r2SCAN with spin–orbit coupling + Boltzmann transport with a constant mean free path run on CsCl-type CaPd (Pm-3m), r2SCAN structure (remark: the same calculation in r2SCAN missed its lab check) finished: apparent carrier concentration from the magnitude of the mean Hall coefficient at 295 K = 5.76 ×10²² cm⁻³, Hall mobility at 295 K normalized to a 1 nm mean free path = 0.634 cm²/(V s)
r2SCAN + Boltzmann transport with a constant mean free path run on WNiP2 (P63/mmc), r2SCAN structure (remark: this method missed its lab check; the bands' parts of the mean Hall coefficient nearly cancel, so unequal scattering could change even its sign) finished: apparent carrier concentration from the magnitude of the mean Hall coefficient at 295 K = 2.09 ×10²² cm⁻³, Hall mobility at 295 K normalized to a 1 nm mean free path = 1.41 cm²/(V s)
LAK + Boltzmann transport with a constant mean free path run on Sn₃PtBa (I4mm), r2SCAN lattice parameters and atomic positions (remark: the same calculation in r2SCAN missed its lab check) finished: apparent carrier concentration from the magnitude of the mean Hall coefficient at 295 K = 2.41 ×10²² cm⁻³, Hall mobility at 295 K normalized to a 1 nm mean free path = 1.21 cm²/(V s)
PBEsol + Boltzmann transport with a constant mean free path run on Cu₄Sc₃Si₄ (Immm), crystal structure from r²SCAN, cell edges a, b, c in order of increasing length (remark: the same calculation in r2SCAN missed its lab check; so anisotropic that a polycrystal's value can lie far from the mean) finished: apparent carrier concentration from the magnitude of the mean Hall coefficient at 295 K = 0.797 ×10²² cm⁻³, Hall mobility at 295 K normalized to a 1 nm mean free path = 2.86 cm²/(V s)